Computed values

adsorbed SiCl4 on the silicon-terminated (111) surface of C54-phase TiSi2 already bearing 10.3 chlorine adatoms per square nanometer, 1.36 nm² cell by optB88-vdW//rev-vdW-DF2 (remark: the same calculation in rev-vdW-DF2 missed its lab check on clean surfaces; the surface itself rearranges; the layer rearranges into a lower form than its reference; an adsorbed state may be short-lived; the layer has a lower arrangement that the search missed; may include a further rebuilding of the surface) => energy of adsorption (negative = exothermic) -0.57 eV, ΔΔE_ads vs. clean surface (positive = weaker binding) -0.08 eV
bulk AlF3 crystal (R-3c), etch reaction AlF3(s) + DME(g) → AlF3(DME)(g) (DME = 1,2-dimethoxyethane) by ωB97M-V//r2SCAN+rVV10 (remark: only r2SCAN+rVV10 has a lab check's verdict) => overall reaction energy per removed atom 1.54 eV
α-cristobalite SiO2(101) surface with 4.9 single silanol groups per nm², band of the bend of CH bonded to two C and Zr (the 6th highest in wavenumber of 6 such; 3 modes per cell) at the reacting site after the step O-SiMe3* + ZrCp(NMe2)3 → O-Zr(C5H5)(NMe2)2* + SiMe3(NMe2) (earlier: SiMe3(NMe2) binds at O-H and loses NMe2 as HNMe2), 1.6 nm² cell by r2SCAN+rVV10 (remark: such values missed their lab check in r2SCAN+rVV10; the product may have lower forms) => position of the band's lowest-lying mode in the harmonic approximation 804 1/cm, harmonic wavenumber of the highest mode in the band 825 1/cm
Sc2O3 glass, one N2 molecule, at one cell's lowest site, centred 1.81 Å from the nearest atom of the undisturbed glass, closest contact N to Sc 2.25 Å, at rest by r2SCAN+rVV10 (remark: a learned potential made the glass; bonds of the glass change; for the intact gas, which may also react with the glass) => ω_harm of the guest (highest mode, fixed host) 2420 1/cm, 2nd highest harmonic frequency of the guest (host atoms fixed) 390 1/cm, rigid-host harmonic frequency ω of guest mode 3 (in descending order of frequency) 360 1/cm, ω_harm of the guest (4th highest mode, fixed host) 300 1/cm, ω_harm of the guest (5th highest mode, fixed host) 280 1/cm, ω_harm of the guest (6th highest mode, fixed host) 150 1/cm
bare InP(110) surface, etch step (*F)(*P)(*PF)2InF2 → the surface without it + InF3(g) (InF3 leaving; once the site has reacted with 3 F2), 1.47 nm² cell by RPBE//r2SCAN+rVV10 (remark: not checked against measurements; a lower path may exist; it's only for a move to another site; the saddle may be that of another motion) => activation energy Ea 0.65 eV, activation energy of the reverse reaction, measured from an intermediate 0.70 eV
bare AlN(10-10) surface, ordered monolayer of the alcohol C4H10O (R-OH → RO* + H*, R = butyl, H* on a surface anion), 3.24 molecules per nm², 1 per cell by BEEF-vdW on rev-vdW-DF2 geometries (remark: this kind of calculation missed its lab check; such changes were mostly too negative) => work function shift ΔΦ on coating (vacuum-level step, excluding band bending) -0.23 eV
In-site-doped InSb (F-43m) with 4.5×10²⁰ Pb atoms per cm³ (3.12% of that sublattice), periodic array of neutral dopants, at the undoped r2SCAN+rVV10 lattice, no spin-orbit coupling by r2SCAN meta-GGA (remark: not checked against measurements; its carriers are neither clearly free nor bound; the conduction band edge is ill-defined) => doping-induced shift of the lowest level of the split conduction band edge -0.195 eV, spectral weight of the lowest level formed by splitting of the conduction band edge Ec 75 %, ΔE of the second-lowest split CBM level (doped minus undoped) 0.292 eV, spectral weight (split conduction band edge, 2nd-lowest level) 23 %
H-saturated Si(100)-2×1 (two H per dimer, one on each Si), band of the antisymmetric deformation of CH3 bonded to O (mixed with the antisymmetric deformation of CH3 bonded to C; umbrella of CH3 bonded to O; 2 modes per cell) at the reacting site after the step Si-H* + Hf(MeCp)2Me(OMe) → Si-Hf(MeCp)2(OMe)* + CH4, 1.2 nm² cell by DFT (PBEsol) (remark: not checked against measurements; the product may have lower forms; rough, from few k-points) => in-plane infrared intensity Ix + Iy per cell 24 km/mol